First-principles data

| Formula | Space group | Case | Theory | Remark | Result |
|---|---|---|---|---|---|
| monoclinic ordered Ga0.125Al0.875N | Cm | Li-on-Al substitution, chemically ordered alloy, 2a site, 4 N neighbors, mean bond length 1.90 Å | DD-RSH-CAM | a lower state may be missing; a further charge may be stable | max. stable charge state q 4 e; lowest value of q among the stable charge states -2 e |
| single Ga atom on freestanding pristine monolayer 1T-SnS2 | - | - | r2SCAN+rVV10 | this method missed its lab check; a lower state that displaces an atom of the sheet isn't counted | Eb at the lowest-energy site, relative to the free atom (positive = bound) 2.25 eV; adsorption energy at the most stable site relative to bulk Ga, negative if more stable than the bulk 0.78 eV |
| β-Ga2O3(010), hydroxylated, terminal OH 5.8 nm⁻², bridging OH 5.8 nm⁻² | - | reaction O-GaEt2* + O3 → O-GaEt(OOOEt)* (oxidant's insertion; following O-H* + GaEt3 → O-GaEt2* + C2H6; the grafted Ga is bonded to one O and one OH of the surface), lateral cell area of 1.37 nm² | rev-vdW-DF2//r2SCAN+rVV10 | not checked against measurements | reaction energy from separated reactants to product -3.42 eV |
| AlN (aluminum nitride) | - | defect pair of a Si-on-Al substitution and a Zr-on-Al substitution, charge 0, spin 1, about C1 symmetry, nucleus: Al with 4 N at 1.87 to 1.92 Å, 2.88 Å from the atom with the most spin | DD-PBE0 on HSE06 geometries | - | ²⁷Al CQ -2.15 MHz; local spin population from Voronoi analysis 0.053 electrons |